Calculated properties

Formula, Symmetry, System, Theory, Remark, Heat of formation [eV/atom], experimental value
monoclinic GeSi3C3Sn, "C2, #5", -, PET-OMAD-S (machine-learned potential), -, 0.2, -
Mg4As2O9, P-3c1, -, DFT (r2SCAN), doubtful: it includes the strain energy of another functional's geometry, -2.3, -
monoclinic Ge2BiSbTe5, "Cm, #8", -, rev-vdW-DF2, -, -0.1, -
trigonal ordered Mg0.25Cd0.5Zn0.25Te, "P3m1, #156", -, DFT (PBEsol), -, -0.5, -
rhombohedral MnGeSe3, "R3, #146", -, DFT (PBE), not the ground state, -0.2, -
cubic Na3YBr6, "Fm-3m, #225", -, MS2, doubtful: it includes the strain energy of another functional's geometry, -1.7, -
orthorhombic YAl3N4, "Pmmm, #47", -, PET-OMat-S (machine-learned potential), -, -1.1, -
tetragonal NdPdCoGe2, "P4/nmm, #129", -, DFT (PBE), -, -0.7, -
GdHgCd, P63/mmc, -, MACE-MPA-0 (machine-learned potential), -, -0.4, -
monoclinic ordered W0.5Mo0.5Se1.75Te0.25, "Pm, #6", -, SCAN, doubtful: it includes the strain energy of another functional's geometry, -0.5, -
hexagonal NbP, "P-6m2, #187", -, PET-OMat-S (machine-learned potential), -, -1.0, -
tetragonal PbGeO2Te, "I4mm, #107", -, DFT (PBEsol), -, -0.7, -
monoclinic ordered Sn0.25Ge0.75, "C2/m, #12", -, PET-OMat-S (machine-learned potential), -, 0.0, -
orthorhombic ZrNbTi2Si4, "Cmmm, #65", -, optB88-vdW, -, -0.4, -
orthorhombic Pb2SnTiO6, "Amm2, #38", -, revTPSS, doubtful: it includes the strain energy of another functional's geometry, -1.9, -
hexagonal Li2MgSn, "P63/mmc, #194", -, DFT (PBE), -, -0.3, -
orthorhombic ordered Zr1.5Hf1.5N4, "Imm2, #44", -, PET-MAD-S 1.6 (machine-learned potential), -, -1.9, -
tetragonal InLiO, "P4/mmm, #123", -, PW91, -, -1.2, -
rhombohedral Al2O3, "R3m, #160", -, DFT (PBE), -, -2.9, "Al2O3 (corundum, R-3c): formation enthalpy -1675.7 kJ/mol (298 K, internally consistent dataset, optimised value)"
orthorhombic ordered ZrGe0.5Si0.5O4, "Imm2, #44", -, revTPSS, -, -2.7, -
NbN, P63mc, -, DFT (PBEsol), doubtful: it includes the strain energy of another functional's geometry, -0.9, NbN (phase not stated): formation enthalpy -237.7 kJ/mol (298 K)
TaSnSe2S2, -, freestanding sheet, DFT (PBE), doubtful: it includes the strain energy of another functional's geometry, -0.6, -
cubic FeCoPt2, "Fm-3m, #225", -, MACE-MPA-0 (machine-learned potential), not the ground state, 0.0, -
hexagonal TiSeTe, "P-6m2, #187", -, rev-vdW-DF2, -, -0.8, -
monoclinic TaMnPb2Si2, "C2/m, #12", -, SCAN, doubtful: it includes the strain energy of another functional's geometry, 0.3, -
monoclinic AuAg7InSb, "Pm, #6", -, MACE-MPA-0 (machine-learned potential), -, 0.0, -
tetragonal Cu3AuBr4, "I4/mmm, #139", -, PW91, doubtful: it includes the strain energy of another functional's geometry, -0.1, -
SnSi2Ge3, Cc, -, DFT (PBEsol), doubtful: it includes the strain energy of another functional's geometry, 0.1, -
tetragonal Cs3PtF5, "P4/mbm, #127", -, DFT (PBEsol), doubtful: it includes the strain energy of another functional's geometry, -2.2, -
orthorhombic AsNbO4, "Pmn21, #31", -, DFT (PBEsol), doubtful: it includes the strain energy of another functional's geometry, -2.0, -
monoclinic In2GeSiO7, "Cm, #8", -, WC, doubtful: it includes the strain energy of another functional's geometry, -1.9, -
LiNbO3, C2/m, -, DFT (r2SCAN), doubtful: it includes the strain energy of another functional's geometry, -2.6, "LiNbO3 (hexagonal, R3c): formation enthalpy -1365.2 kJ/mol (298 K)"